Simulation summary

r2SCAN+rVV10 predicts that cubic Li₃SbS₄ [P4̄3m, No. 215] has a density of 2.04 g/cm³, an energy above competing phases of 121 meV/atom and a cohesive energy of 3.36 eV/atom.
rev-vdW-DF2 predicts that Sr2HI2 [R3m] has a density of 3.87 g/cm³.
r2SCAN+rVV10 gives tetragonal CsN₃ [P4/mmm, No. 123] a density of 3.30 g/cm³ and a cohesive energy of 4.02 eV/atom. In the lab, CsN3 (I4/mcm) shows a density of 3.5 g/cm³ (approximate).
r2SCAN+rVV10 predicts that orthorhombic CsI₂Br [Pnma, No. 62] has a density of 4.55 g/cm³, an energy above competing phases of -16 meV/atom and a cohesive energy of 2.35 eV/atom.
r²SCAN predicts that L12 UIr₃ has a density of 20.68 g/cm³, an energy above competing phases of -110 meV/atom, a cohesive energy of 7.38 eV/atom and a states at Fermi level of 0.97 per eV per atom.
r²SCAN predicts that Li2Sr3Ni3P2 [R-3m] has a density of 4.21 g/cm³, an energy above competing phases of 55 meV/atom, a cohesive energy of 3.58 eV/atom and a states at Fermi level of 0.45 per eV per atom.
r2SCAN+rVV10 predicts that NbFeSb half-Heusler has a density of 8.71 g/cm³, an energy above competing phases of -23 meV/atom and a cohesive energy of 5.10 eV/atom.
r²SCAN gives La2Ru2Ge2N [P-4m2] (no spin) a density of 7.52 g/cm³, a cohesive energy of 5.45 eV/atom and a states at Fermi level of 0.598 per eV per atom.
r2SCAN+rVV10 gives BaSbO2Br [P4/nmm] a density of 5.79 g/cm³ and a cohesive energy of 4.50 eV/atom.
r2SCAN+rVV10 gives rhombohedral BaInSiH [R3̄m, No. 166] a density of 4.69 g/cm³, an energy above competing phases of 99 meV/atom, a cohesive energy of 3.40 eV/atom and a states at Fermi level of 0.04 per eV per atom.
r²SCAN gives tetragonal SrBe₂N₂ [I4/mcm, No. 140] a density of 3.75 g/cm³, an energy above competing phases of -122 meV/atom and a cohesive energy of 5.02 eV/atom.
r²SCAN predicts that YGG (Y₃Ga₅O₁₂) has a density of 5.79 g/cm³, an energy above competing phases of -49 meV/atom and a cohesive energy of 5.85 eV/atom. When it is measured, the density is 5.799 g/cm³ (garnet).
r²SCAN gives cubic PaAs [Fm3̄m, No. 225] a density of 10.52 g/cm³, an energy above competing phases of -170 meV/atom, a cohesive energy of 5.83 eV/atom and a states at Fermi level of 0.82 per eV per atom.
r²SCAN gives ThRu3C [Pm-3m] a density of 12.18 g/cm³, an energy above competing phases of -37 meV/atom, a cohesive energy of 6.79 eV/atom and a states at Fermi level of 0.38 per eV per atom.
GGA-PBE gives orthorhombic ThTc [Cmcm, No. 63] a density of 11.81 g/cm³, a cohesive energy of 6.63 eV/atom and a states at Fermi level of 1.72 per eV per atom.
r2SCAN+rVV10 gives monoclinic BaMgZnI₆ [Pc, No. 7] a density of 4.71 g/cm³ and a cohesive energy of 2.87 eV/atom.